{"compound": "RbBaI₃", "space_group": "R3̄", "method": "r2SCAN+rVV10", "volume [Å³ per atom]": 53.6}
{"compound": "LaMgSb", "space_group": "I4/mmm", "method": "GGA-PBE", "density [g/cm³]": 5.57, "energy above competing phases [meV/atom]": 23, "cohesive energy [eV/atom]": 3.64, "states at Fermi level [per eV per atom]": 0.43}